Ba₂SrZrSn₂O₉ (space group P3m1)
functional: PBE
energy of mixing from Ba2SrZr3O9 and Ba2SrSn3O9 in the P-3m1 structure: -20.79 meV/atom